First-principles data

formula  symmetry  method  cell volume per atom [Å³ per atom]
Ta₇Al  Cmmm  HSE06  17.8